[r2SCAN] Ce2MnN3 [Immm]: modulus of rigidity (G) = 105 GPa, Young's modulus E = 258 GPa, Poisson ratio (ν) = 0.23, density = 7.60 g cm⁻³, bulk modulus = 156 GPa, A^U = 0.23
[r2SCAN] Ir3Te4S2 [C2/m, monoclinic]: modulus of rigidity (G) = 59.1 GPa, Young's modulus E = 149 GPa, Poisson ratio (ν) = 0.26, density = 9.82 g cm⁻³, bulk modulus = 102 GPa, A^U = 0.42
[r2SCAN] RhNb8 [I4/mmm, tetragonal]: modulus of rigidity (G) = 55.1 GPa, Young's modulus E = 151 GPa, Poisson ratio (ν) = 0.37, density = 8.95 g cm⁻³, bulk modulus = 192 GPa, A^U = 0.36
[r2SCAN] CuY8Se7 [Fm-3m, cubic]: modulus of rigidity (G) = 39.9 GPa, Young's modulus E = 101 GPa, Poisson ratio (ν) = 0.27, density = 5.73 g cm⁻³, bulk modulus = 73.8 GPa, A^U = 1.4
[r2SCAN] VTiMnSe4 [Cm, monoclinic]: modulus of rigidity (G) = 36.5 GPa, Young's modulus E = 91.2 GPa, Poisson ratio (ν) = 0.25, density = 5.47 g cm⁻³, bulk modulus = 60.1 GPa, A^U = 0.23
[r2SCAN] MgInAlS4 [I-4]: modulus of rigidity (G) = 19.1 GPa, Young's modulus E = 49.3 GPa, Poisson ratio (ν) = 0.29, density = 2.90 g cm⁻³, bulk modulus = 38.8 GPa, A^U = 1.6
[r²SCAN+rVV10] RhPdTe4 [P2/m, monoclinic]: modulus of rigidity (G) = 28.5 GPa, Young's modulus E = 73.9 GPa, Poisson ratio (ν) = 0.30, density = 8.19 g cm⁻³, bulk modulus = 56.3 GPa, A^U = 0.90
[r2SCAN] Ca2LaSiN [P4/mmm]: modulus of rigidity (G) = 55.4 GPa, Young's modulus E = 132 GPa, Poisson ratio (ν) = 0.19, density = 3.77 g cm⁻³, bulk modulus = 70.7 GPa, A^U = 0.03